Calculated properties

Fe₅B₃ (iron boride) in I4/mcm, #140; DFT-r2SCAN; energy relative to competing phases 12 meV atom⁻¹; total density of states (TDOS) at EF 0.46 per eV per atom